DFT results

CuFeHf2 (space group Fm-3m)
functional: r²SCAN+rVV10
remark: doubtful: it includes the strain energy of another functional's geometry
formation energy per atom: -0.12 eV atom⁻¹

ZnAgScY (space group F-43m)
functional: GGA-PBEsol
formation energy per atom: -0.32 eV atom⁻¹

AlIn4BP4As2 (space group P1)
functional: GGA-PBEsol
formation energy per atom: -0.16 eV atom⁻¹

Ag2SbAsSe2 (space group Pmn2_1)
functional: r²SCAN
formation energy per atom: -0.12 eV atom⁻¹